Computed values

At the r2SCAN meta-GGA level, BeAlBS4 (I-4) shows an E_f of -0.91 eV atom⁻¹.
According to HSEsol, Cd2ZnGaSi2As5S (P1) has a theoretical band gap of 1.56 eV.